r2SCAN meta-GGA run on Ga_Si substitutional defect at the interface between Al(001) and Si(001), 0.42·10¹⁴ at./cm² (remark: another sort of site lies lower; the contact is strongly strained; an idealized interface; this method failed its lab check) finished: E(impurity at interface) − E(impurity in bulk Si) = -0.73 eV
r2SCAN meta-GGA run on Li as an interstitial at the interface of SiO2 on Si(001), abrupt model, 0.42×10¹⁴ per cm² (remark: an idealized interface; this method failed its lab check) finished: E(impurity at interface) − E(impurity in bulk Si) = -1.24 eV
HSE06 hybrid DFT run on Y in place of Ni at the interface of NiSi(100) on Si(111), 1.3×10¹⁴ per cm² (remark: another sort of site lies lower; the contact is strongly strained; a lone dopant may differ; an idealized interface; the same calculation in r2SCAN failed its lab check) finished: impurity segregation energy (interface minus bulk NiSi) = -1.89 eV
r2SCAN meta-GGA run on interstitial Li at the GaP/Si(001) interface, 1.69·10¹⁴ at./cm² finished: E(impurity at interface) − E(impurity in bulk Si) = 0.02 eV, impurity segregation energy (interface minus bulk GaP) = -0.36 eV, site energy inside GaP with respect to that inside Si = 0.37 eV
r2SCAN meta-GGA run on Te in place of Si at the interface of SiO2 on Si(001), rough model, 0.42×10¹⁴ per cm² (remark: an idealized interface; this method failed its lab check) finished: E(impurity at interface) − E(impurity in bulk Si) = -1.68 eV, dopant-induced potential step at the SiO2/Si interface (positive when SiO2 bands rise relative to Si) = 0.01 eV
HSE06 hybrid DFT run on Sb_Ge at the NiGe(010)/Ge(001) interface, 1.55·10¹⁴ at./cm² (remark: the reference site may not be converged; a lone dopant may differ; an idealized interface; the same calculation in r2SCAN failed its lab check) finished: E(impurity at interface) − E(impurity in bulk Ge) = -0.99 eV, impurity segregation energy (interface minus bulk NiGe) = -0.40 eV, site energy inside NiGe with respect to that inside Ge = -0.58 eV
r2SCAN meta-GGA run on Si-for-Al or Si-for-Ga substitution at the heterointerface of Al0.5Ga0.5As on (001)-oriented GaAs, 0.78·10¹⁴ at./cm² finished: impurity segregation energy (interface minus bulk GaAs) = 0.03 eV, impurity segregation energy (interface minus bulk Al0.5Ga0.5As) = -0.01 eV
r2SCAN meta-GGA run on Cl_i at the NiGe(001)/Ge(001) interface, 1.03·10¹⁴ at./cm² (remark: another sort of site lies lower; the contact is strongly strained; an idealized interface; this method failed its lab check) finished: E(impurity at interface) − E(impurity in bulk Ge) = -2.48 eV, impurity segregation energy (interface minus bulk NiGe) = -3.44 eV, site energy inside NiGe with respect to that inside Ge = 0.96 eV